First-principles data

1. Co<sub>2</sub>Al<sub>2</sub>Ge (P-3m1, #164): DFT-r2SCAN electrical resistivity at 300 K 11.0 uOhm cm
2. Ca<sub>2</sub>CdSb<sub>2</sub> (Pnma, #62), at a temperature of 300 K: r2SCAN+rVV10 third- to second-order force ratio F<sub>3</sub>/F<sub>2</sub> in percent at classical thermal displacements 20, Γ<sub>4ph</sub> as a percentage of Γ<sub>total</sub> for heat-carrying phonons 23, percentage of κ<sub>lat</sub> carried by phonon coherences 23